PBE run on GaSc2SbSeTe5 (Pm) finished: mixing energy relative to GaSb3SeTe5 and GaSc3SeTe5 in the Pm structure = -2.938 meV/atom